First-principles data

Compound & Symmetry & Case & Functional & Remark & Result \\
\hline
AsHgS3Tl & No. 64 & negative charge carriers (e⁻) & HSE06 with spin–orbit coupling & - & highest power factor over relaxation time (300 K) 16 ×10¹⁰ W/(m K² s); highest power factor over relaxation time (600 K) 32 ×10¹⁰ W/(m K² s); highest power factor over relaxation time (900 K) 42 ×10¹⁰ W/(m K² s) \\
CaMgTe2 & R-3m & electrons & HSE06 with spin–orbit coupling & - & highest power factor over relaxation time (with a coefficient of at least 100 microvolt per K, 300 K) 8.0 ×10¹⁰ W/(m K² s); highest power factor over relaxation time (with a coefficient of at least 100 microvolt per K, 600 K) 46 ×10¹⁰ W/(m K² s) \\
CdCu2S2SnTe2 & No. 42 & p-type carriers & HSE06 with spin–orbit coupling & - & highest power factor over relaxation time (300 K) 12 ×10¹⁰ W/(m K² s); highest power factor over relaxation time (600 K) 33 ×10¹⁰ W/(m K² s); highest power factor over relaxation time (900 K) 53 ×10¹⁰ W/(m K² s) \\
Cu2LaO2S2Y & No. 99 & negative charge carriers (e⁻) & HSE06 with spin–orbit coupling & - & highest power factor over relaxation time (300 K) 3.4 ×10¹⁰ W/(m K² s); highest power factor over relaxation time (600 K) 13 ×10¹⁰ W/(m K² s) \\
Ge2O8ScTa & No. 119 & p-type carriers & HSE06 with spin–orbit coupling & - & highest power factor over relaxation time (300 K) 25 ×10¹⁰ W/(m K² s); highest power factor over relaxation time (600 K) 47 ×10¹⁰ W/(m K² s); highest power factor over relaxation time (900 K) 56 ×10¹⁰ W/(m K² s) \\
Sr(BrO3)2·H2O & No. 15 & p-type carriers & HSE06 with spin–orbit coupling & The holes are so heavy that they may hop rather than move in bands, which the calculation assumes & highest power factor over relaxation time (300 K) 8.9 ×10¹⁰ W/(m K² s); highest power factor over relaxation time (600 K) 10 ×10¹⁰ W/(m K² s); highest power factor over relaxation time (900 K) 10 ×10¹⁰ W/(m K² s) \\
NaLi2PO4 & Pnma & holes & HSE06 with spin–orbit coupling & The holes are so heavy that they may hop rather than move in bands, which the calculation assumes & highest power factor over relaxation time (600 K) 18 ×10¹⁰ W/(m K² s); highest power factor over relaxation time (900 K) 17 ×10¹⁰ W/(m K² s) \\
Se4Te2W3 & No. 187 & negative charge carriers (e⁻) & r2SCAN with spin–orbit coupling & The undoped crystal's own electrons and holes change the coefficient by 10 μV/K or more up to 10¹⁸ per cm³ at 600 K and up to 10¹⁹ at 900 K, and the second set's often at heavier doping and lower temperature too. Those values hang on the gap, and on giving electrons and holes the same relaxation time. r2SCAN usually makes a gap too narrow. HSE06 gives these bands a gap of 0.77 eV & highest power factor over relaxation time (300 K) 10 ×10¹⁰ W/(m K² s); highest power factor over relaxation time (600 K) 29 ×10¹⁰ W/(m K² s); highest power factor over relaxation time (900 K) 49 ×10¹⁰ W/(m K² s) \\
Na3Ca2TaO6 (sodium calcium tantalum oxide) & No. 70 & p-type carriers & r2SCAN with spin–orbit coupling & - & highest power factor over relaxation time (900 K) 18 ×10¹⁰ W/(m K² s) \\
La-Cu-Sn compound LaCuSn & No. 194 & p-type carriers & r2SCAN with spin–orbit coupling & The undoped crystal's own electrons and holes change the coefficient by 10 μV/K or more up to 10²⁰ per cm³ at 300 K, up to 10²¹ at 600 K and up to 10²¹ at 900 K, and the second set's often at heavier doping and lower temperature too. Those values, of which some even have their sign reversed, hang on the overlap, and on giving electrons and holes the same relaxation time. r2SCAN can close a real gap. HSE06 gives these bands no gap & highest power factor over relaxation time (900 K) 0.82 ×10¹⁰ W/(m K² s) \\
BaO5Si2 & No. 15 & p-type carriers & r2SCAN with spin–orbit coupling & The holes are so heavy that they may hop rather than move in bands, which the calculation assumes & highest power factor over relaxation time (300 K) 2.8 ×10¹⁰ W/(m K² s); highest power factor over relaxation time (600 K) 4.6 ×10¹⁰ W/(m K² s) \\
lakargiite (CaO3Zr) & - & p-type carriers & HSE06 with spin–orbit coupling & - & highest power factor over relaxation time (300 K) 18 ×10¹⁰ W/(m K² s); highest power factor over relaxation time (600 K) 36 ×10¹⁰ W/(m K² s) \\